Ga on Si's site near the interface of SiO2 on the polar faces of GaN, 2.0 Å into the amorphous SiO2 from interface 2, the N face, (000-1), of GaN against SiO2, at a site bonded to 1 N + 3 O
functional: HISS
remark: one site in one model; the same calculation in HSE06 missed its lab check
E_t − E_v (0/-1), GaN: 1.62 eV